Simulation summary

[DFT-r2SCAN] low-density a-InGaZnO4 model with ρ = 5.53 g·cm⁻³, Zn atom (bonded to 4 O; 3.89 Å from the defect) at interstitial H (charge -1; as H on metal; nearest metals Zn at 1.6 Å, Zn at 1.7 Å, In at 3.2 Å, In at 3.4 Å and Zn at 3.4 Å) (remark: not checked against measurements; a learned potential made the glass; usually not the lowest form at this charge; without the cell's charged background, about 0.2 eV higher per unit of positive charge; with the core hole its sign may differ): initial-state chemical shift of the Zn 1s binding energy from its mean in the defect-free film = 0.11 eV, initial-state ΔBE(Zn 1s) vs. the same atom without the defect = 0.04 eV